DFT results

ωB97M-V/SMD//B3LYP-D4 gives the NH2O⁻-induced splitting of the Si–N bond of the water-solvated silicon nitride cluster SiF3-N(SiH3)2 (3 additional explicit H₂O, etchant at 1 mol L⁻¹, associative reaction path) (remark: this method missed its lab check; no saddle was found, so a constrained structure stands in for it) an electronic energy ΔE of the first TS (formation of the silicon-nitrogen bond) with the isolated reactants as zero of -14.4 kJ mol⁻¹.

ωB97M-V/SMD//B3LYP-D4 predicts that the reaction of PO(OH)2-OPO(OH)2 (phosphosilicate glass model cluster) with OH⁻ in water to break the P–O bond (3 additional explicit water molecules, 1 M etchant, dissociative pathway) (remark: this method missed its lab check; no saddle was found, so a constrained structure stands in for it) has an electronic energy of the first transition state relative to the separated reactants (P-O breaks and 3 H transfers) of -80.5 kJ/mol and an electronic energy of transition state 2, where the phosphorus–oxygen bond forms, relative to infinitely separated reactants of -80.6 kJ mol⁻¹.

ωB97M-V/SMD//B3LYP-D4 gives the aqueous cleavage of the Si-H bond of SiH2F-H by water (3 further explicit waters, in pure water, associative path) (remark: this method missed its lab check; no saddle was found, so a constrained structure stands in for it) an electronic energy ΔE of the first TS (formation of the silicon-oxygen bond) with the isolated reactants as zero of -12.2 kJ mol⁻¹.

ωB97M-V/SMD//B3LYP-D4 predicts that the aqueous cleavage of the B-O bond of BF2-OSi(OH)3 (a cluster model of borosilicate glass) by F⁻ (3 further explicit waters, etchant at 1 mol/L, associative path) (remark: this method missed its lab check; no saddle was found, so a constrained structure stands in for it) has an electronic energy ΔE of the first TS (formation of the boron-oxygen bond) with the isolated reactants as zero of -65.5 kJ mol⁻¹.

ωB97M-V/SMD//B3LYP-D4 predicts that the aqueous cleavage of the Ge-F bond of [GeF5-F]²⁻ by OH⁻ (3 additional explicit water molecules, 1 M etchant, dissociative pathway) (remark: this method missed its lab check; no saddle was found, so a constrained structure stands in for it; continuum solvation is poor at so high a charge) has an electronic energy of the first transition state relative to the separated reactants (Ge-F breaks) of 79.7 kJ/mol and an electronic energy of the second transition state relative to the separated reactants (Ge-O forms and H transfer) of 84.1 kJ/mol.

ωB97M-V/SMD//B3LYP-D4 predicts that the oxidative attack of H2O2 on the Ga–As bond of the Ga(OH)2(H2O)–AsH2 cluster model of GaAs in water (extra explicit H2O: 4, etchant: 1 mol/L, reaction type: multistep oxidation) (remark: this method missed its lab check; probably too high, as this functional overestimates saddles with a long O-O bond; includes the metal's uptake of water; the metal may hold too few waters) has an electronic energy of the first transition state relative to the separated reactants (As-O forms, O-O breaks and 2 H transfers) of 46.6 kJ/mol.

ωB97M-V/SMD//B3LYP-D4 gives the aqueous cleavage of the Si-C bond of SiF3-CH3 (a cluster model of a low-k organosilicate) by HF2⁻ (no further explicit waters, etchant at 1 mol/L, associative path) (remark: this method missed its lab check; no saddle was found, so a constrained structure stands in for it; with so few waters the separated reactants lie too high, so the etchant seems too reactive) an electronic energy ΔE of the first TS (formation of the silicon-fluorine bond) with the isolated reactants as zero of -10.0 kJ mol⁻¹.

ωB97M-V/SMD//B3LYP-D4 predicts that aqueous-phase scission of the silicon–germanium bond in SiH2(OH)-GeH3 (a molecular model for SiGe) by the F⁻ ion (3 additional explicit H₂O, etchant at 1 mol L⁻¹, associative reaction path) (remark: this method missed its lab check; no saddle was found, so a constrained structure stands in for it) has an electronic energy ΔE of the first TS (formation of the silicon-fluorine bond) with the isolated reactants as zero of -17.2 kJ mol⁻¹.